Calculations on a hexagonal C(0001)/orthorhombic CaNb2O4(011) stack with r2SCAN+rVV10 (remark: this method failed a lab check: work of separation) yield a work of interfacial separation of 0.986 J/m2.
With r2SCAN+rVV10, we obtain for a CsCl-type TmTl(100)/tetragonal AgIn5Se8(001) stack, fit 2 (remark: this method failed a lab check: work of separation) a work of interfacial separation of 3.06 J/m2.
With r2SCAN+rVV10, we obtain for Fm-3m Ca(110) on Fd-3m CoAl2O4(110) (remark: this method failed a lab check: work of separation) a work of interfacial separation of 2.28 J/m2.
With r2SCAN+rVV10, we obtain for a Bi(0001) coating on Mg-terminated KMgF3(001) (remark: this method failed a lab check: a work of adhesion's change between two substrates) a work of separation (WoS) of 0.230 J/m2, an adhesion energy Wad (capped at twice the metal's surface energy) of 0.235 J/m2 and a contact angle θ of 104 deg.
With r2SCAN+rVV10, we obtain for Fm-3m NiSi2(111) on F-43m BAs(110) (remark: this method failed a lab check: work of separation) a work of interfacial separation of 1.69 J/m2.
Calculations on a tetragonal Mo2B(001)/L12 CuAu3(100) stack with r2SCAN+rVV10 yield a work of interfacial separation of 4.38 J/m2, a shortest film–substrate distance of 2.64 Å and a Φ(Mo2B) − Φ(CuAu3) of -0.123 eV.
Calculations on a tetragonal Cu2WS4(001)/cubic Si(100) stack with r2SCAN+rVV10 yield a work of interfacial separation of 0.978 J/m2, a shortest film–substrate distance of 2.29 Å and an interfacial dipole of 0.387 eV.
With r2SCAN+rVV10, we obtain for a cubic Mo3Ge(100)/tetragonal BaNb7O9(001) stack a work of interfacial separation of 1.79 J/m2, a shortest film–substrate distance of 2.21 Å and a Φ(Mo3Ge) − Φ(BaNb7O9) of 0.965 eV.